- Ca3Ag3AsP2 (P-62c): GGA-PBEsol energy of mixing from CaAgP and CaAgAs in the P-62m structure 4.206 meV/atom
- Ca6Ag6As5P (P-6): GGA-PBEsol energy of mixing from CaAgP and CaAgAs in the P-62m structure 0.662 meV/atom